We ran DFT-PBEsol on In2GaAl2Sb5 (space group R3m) (at 2 GPa) and found that its volume is 30.0 Å³ per atom.
When trigonal MgCd2S2Te (space group P3m1, #156) (under biaxial strain of +1.5% in the (0001) plane) is calculated with DFT (LDA), the volume is 26.4 Å³ per atom.
We ran PET-OMAD-S (machine-learned potential) on cubic Ca5Mg3Si4 (space group P-43m, #215) and found that its volume is 26.2 Å³ per atom.
We ran hybrid DFT (HSE06) on monoclinic PbCdSn2Se4 (space group P2/m, #10) (-0.75% axial strain in the [100] direction) and found that its volume is 26.6 Å³ per atom.
We ran DFT (r2SCAN) on trigonal La2CN2O2 (space group P-3m1, #164) and found that its volume is 16.6 Å³ per atom.
We ran vdW-DF3-opt2 on rhombohedral AgSiAs (space group R3m, #160) and found that its volume is 23.2 Å³ per atom.
We ran DFT (LDA) on TiPt2S2Se4 (space group C2/m) and found that its volume is 19.3 Å³ per atom.
We ran r²SCAN+D3(BJ) on trigonal InBiCl6 (space group P312, #149) and found that its volume is 29.4 Å³ per atom.